Calculated properties

Task: estimate the DFT-HSE06 result for V3O4 (No. 109).
Answer: site magnetic moment (max.) 1.75 Bohr magnetons, saturation magnetisation μ_0M_s 0.00 T and magnetic energy difference ΔE = E_other − E_FM (lowest-energy other order) -116 meV per magnetic atom

Task: estimate the DFT-r2SCAN result for CrRhGe (No. 189).
Answer: site magnetic moment (max.) 3.39 Bohr magnetons, saturation magnetisation μ_0M_s 0.33 T, magnitude of the spin polarization at the Fermi level 31 % and magnetic energy difference ΔE = E_other − E_FM (lowest-energy other order) -172 meV per magnetic atom

Task: estimate the DFT-r2SCAN result for MnFe2S4 (No. 121).
Answer: site magnetic moment (max.) 4.02 Bohr magnetons, saturation magnetisation μ_0M_s 0.00 T and magnetic energy difference ΔE = E_other − E_FM (lowest-energy other order) -450.3 meV per magnetic atom

Q: What does DFT-r2SCAN give for CoInSn2 (No. 12)?
A: The site magnetic moment (max.) is 0.84 Bohr magnetons, the saturation magnetisation μ_0M_s is 0.00 T, the magnitude of the spin polarization at the Fermi level is 0.00 % and the magnetic energy difference ΔE = E_other − E_FM (lowest-energy other order) is -21 meV per magnetic atom.

Q: What does r²SCAN+rVV10 give for Sn2VO4F (No. 2)?
A: The site magnetic moment (max.) is 1.33 Bohr magnetons, the saturation magnetisation μ_0M_s is 0.00 T, the magnitude of the spin polarization at the Fermi level is 0.00 % and the magnetic energy difference ΔE = E_other − E_FM (lowest-energy other order) is -45 meV per magnetic atom.

Q: What does r²SCAN+rVV10 give for LaMnSbTe (No. 59)?
A: The site magnetic moment (max.) is 4.16 Bohr magnetons, the saturation magnetisation μ_0M_s is 0.00 T and the magnetic energy difference ΔE = E_other − E_FM (lowest-energy other order) is -283.4 meV per magnetic atom.

Task: estimate the DFT-HSE06 result for RuO2F (No. 15).
Answer: site magnetic moment (max.) 1.19 Bohr magnetons and saturation magnetisation μ_0M_s 0.00 T

Q: What does DFT-r2SCAN give for ZrCo3Ge3 (Fmmm)?
A: The site magnetic moment (max.) is 0.37 Bohr magnetons, the saturation magnetisation μ_0M_s is 0.00 T and the magnitude of the spin polarization at the Fermi level is 0.00 %.

Task: estimate the DFT-r2SCAN result for YIn2N3 (No. 156) (remark: the magnetic order is undecided).
Answer: site magnetic moment (max.) 0.23 Bohr magnetons, saturation magnetisation μ_0M_s 0.00 T, magnitude of the spin polarization at the Fermi level 61 % and magnetic energy difference ΔE = E_other − E_FM (lowest-energy other order) 2 meV per magnetic atom

Q: What does r²SCAN+U give for LaCoInO5 (No. 148) (remark: the magnetic order is undecided)?
A: The site magnetic moment (max.) is 1.12 Bohr magnetons, the saturation magnetisation μ_0M_s is 0.12 T and the magnetic energy difference ΔE = E_other − E_FM (lowest-energy other order) is 0.0 meV per magnetic atom.

Q: What does DFT-r2SCAN give for SrZrSi (P4/nmm) (remark: the magnetic order is undecided)?
A: The site magnetic moment (max.) is 0.25 Bohr magnetons, the saturation magnetisation μ_0M_s is 0.00 T, the magnitude of the spin polarization at the Fermi level is 0.00 % and the magnetic energy difference ΔE = E_other − E_FM (lowest-energy other order) is -3 meV per magnetic atom.

Q: What does DFT-r2SCAN give for Zn3RuO5 (No. 62)?
A: The site magnetic moment (max.) is 1.04 Bohr magnetons, the saturation magnetisation μ_0M_s is 0.00 T and the magnetic energy difference ΔE = E_other − E_FM (lowest-energy other order) is -110 meV per magnetic atom.

Task: estimate the DFT-r2SCAN result for CoTi2WN5 (C2/m).
Answer: site magnetic moment (max.) 1.90 Bohr magnetons, saturation magnetisation μ_0M_s 0.00 T, magnitude of the spin polarization at the Fermi level 0.00 % and magnetic energy difference ΔE = E_other − E_FM (lowest-energy other order) -21 meV per magnetic atom

Q: What does DFT-r2SCAN give for CoPt4Be3 (No. 123)?
A: The site magnetic moment (max.) is 2.26 Bohr magnetons, the saturation magnetisation μ_0M_s is 0.31 T, the magnitude of the spin polarization at the Fermi level is 28 % and the magnetic energy difference ΔE = E_other − E_FM (lowest-energy other order) is 13 meV per magnetic atom.

Q: What does r²SCAN+U give for BeMnF6 (No. 44)?
A: The site magnetic moment (max.) is 2.39 Bohr magnetons, the saturation magnetisation μ_0M_s is 0.00 T and the magnetic energy difference ΔE = E_other − E_FM (lowest-energy other order) is -1 meV per magnetic atom.

Task: estimate the DFT-r2SCAN result for Sc4MoN4 (No. 139).
Answer: site magnetic moment (max.) 0.32 Bohr magnetons, saturation magnetisation μ_0M_s 0.00 T, magnitude of the spin polarization at the Fermi level 0.00 % and magnetic energy difference ΔE = E_other − E_FM (lowest-energy other order) -5 meV per magnetic atom

Task: estimate the DFT-r2SCAN result for BaAg2MnO6 (Pnma).
Answer: site magnetic moment (max.) 1.32 Bohr magnetons, saturation magnetisation μ_0M_s 0.00 T and magnetic energy difference ΔE = E_other − E_FM (lowest-energy other order) -34 meV per magnetic atom

Q: What does DFT-r2SCAN give for Ti3CrC (No. 12)?
A: The site magnetic moment (max.) is 2.36 Bohr magnetons, the saturation magnetisation μ_0M_s is 0.00 T and the magnitude of the spin polarization at the Fermi level is 0.00 %.

Task: estimate the r²SCAN+rVV10 result for MgMnFeS3 (Cc).
Answer: site magnetic moment (max.) 4.10 Bohr magnetons, saturation magnetisation μ_0M_s 0.09 T and magnetic energy difference ΔE = E_other − E_FM (lowest-energy other order) -147 meV per magnetic atom

Task: estimate the DFT-r2SCAN result for TiCrSi2 (No. 65).
Answer: site magnetic moment (max.) 1.47 Bohr magnetons, saturation magnetisation μ_0M_s 0.00 T, magnitude of the spin polarization at the Fermi level 0.00 % and magnetic energy difference ΔE = E_other − E_FM (lowest-energy other order) -25 meV per magnetic atom

Task: estimate the r²SCAN+U+rVV10 result for YFeAsO6 (P-1).
Answer: site magnetic moment (max.) 3.95 Bohr magnetons, saturation magnetisation μ_0M_s 0.00 T and magnetic energy difference ΔE = E_other − E_FM (lowest-energy other order) -100 meV per magnetic atom

Task: estimate the DFT-r2SCAN result for Co4CuC4 (No. 164) (remark: the magnetic order is undecided).
Answer: site magnetic moment (max.) 1.94 Bohr magnetons, saturation magnetisation μ_0M_s 0.83 T, magnitude of the spin polarization at the Fermi level 42 % and magnetic energy difference ΔE = E_other − E_FM (lowest-energy other order) 0.0 meV per magnetic atom

Q: What does r²SCAN+rVV10 give for Cu3VS3 (No. 44)?
A: The site magnetic moment (max.) is 1.65 Bohr magnetons, the saturation magnetisation μ_0M_s is 0.20 T, the magnitude of the spin polarization at the Fermi level is 100 % and the magnetic energy difference ΔE = E_other − E_FM (lowest-energy other order) is 11 meV per magnetic atom.

Q: What does r²SCAN+U+rVV10 give for VSbO4Se (No. 4)?
A: The site magnetic moment (max.) is 1.53 Bohr magnetons, the saturation magnetisation μ_0M_s is 0.00 T and the magnetic energy difference ΔE = E_other − E_FM (lowest-energy other order) is -3 meV per magnetic atom.